formula, symmetry, case, theory, remark, result
K2CeHgF8(212) slab, P4/n, -, r2SCAN, -, surface energy 0.36 J m⁻²
Na2MoO4, P-1, (110) surface, r2SCAN, perhaps lowered by a distortion, surface energy 0.37 J m⁻²
Li2CaMgAl2N4(01-1) slab, P-1, -, r2SCAN, -, surface energy 1.39 J m⁻²
Ti4Mo2CoAl, R-3m, -, r2SCAN, the magnetic order is undecided, magnetic moment per atom 0.02 Bohr magnetons per atom
Mg12O11, P4/mmm, -, r2SCAN, -, theoretical bandgap 0.00 eV
LaTiClF6, P21/m, -, r2SCAN, -, electron self-trapping energy 1.32 eV; energy of the self-trapped electron level below the conduction band edge 2.68 eV; self-trapping energy of a metal- or metalloid-centered electron polaron 1.32 eV
LiSi6N4, Cc, -, r2SCAN, -, bulk elastic modulus 130 GPa
Ni31FeO32, Pm-3m, -, r2SCAN+U, -, E_f -1.24 eV per atom
CaTi2Ta4N10, Cm, compare: mixture, RPBE against the same mixture relaxed again, -, energy above the competing-phase mixture (RPBE) 34 meV atom⁻¹
CoIr2Te3I3, P42/mmc, -, r2SCAN, -, E_f -0.21 eV per atom
LaTi3NbN5, Pmmn, -, r2SCAN, -, D_calc 6.53 g/cc; decomposition energy (negative if stable) 75 meV atom⁻¹; cohesive energy (E_coh) 6.51 eV per atom; DOS at EF 0.31 per eV per atom
Li2Sr4BiAsTe2, Pmmn, -, r2SCAN+rVV10, -, modulus of elasticity in shear 27 GPa; modulus of elasticity 65 GPa
Na2SrGeS4, I-42m, -, r2SCAN, -, vertical energy gap from the conduction band edge to the next band up 1.79 eV; minimum energy spacing between the highest and second-highest valence bands near the band edge 0.08 eV; hole effective mass in the lightest direction 1.28 m₀; mh* along the heaviest direction 2.51 m₀; abs(Ev↑ − Ev↓) 0.00 eV; energy separation between the highest and second-highest valence bands at the VBM k-point 0.13 eV
KCu2BS3, Pnma, -, HSE06+D3, -, theoretical bandgap 2.83 eV
chalcopyrite BeCN2, -, -, r2SCAN, -, cell volume per atom 6.1 Å³ per atom
Be4ThN4, P4/nbm, -, r2SCAN, -, modulus of elasticity in shear 133 GPa; modulus of elasticity 327 GPa